formula, symmetry, system, functional, remark, result
wurtzite gallium nitride, "P63mc, No. 186", "S_N–V_Ga pair, q = +1, S = 3/2, approximately C_3v symmetry", DD-PBE0 on HSE06 geometries, the ground state is unsure, net spin on all the Ga atoms 0.00 electrons; net spin on all the N atoms 2.89 electrons; net spin on all the S atoms 0.11 electrons
beta-gallium oxide, "C2/m, No. 12", "Mg_Ga–Sn_Ga pair, +1 charge state, spin-1/2, at Ga sites with 6 and 6 O neighbors at average distances of 2.00 and 2.00 Å respectively, near-C1 symmetry", r2SCAN on HSE06 geometries, -, net spin on all the Ga atoms -0.02 electrons; net spin on all the Mg atoms 0.00 electrons; net spin on all the O atoms 1.02 electrons; net spin on all the Sn atoms 0.00 electrons
rock-salt magnesium oxide, -, "Ga_Mg–V_O pair, charge: 0 e, electron spin: 1/2, point group: ~C4v", HSE06, -, net spin on all the Ga atoms 0.24 electrons; net spin on all the Mg atoms 0.42 electrons; net spin on all the O atoms 0.34 electrons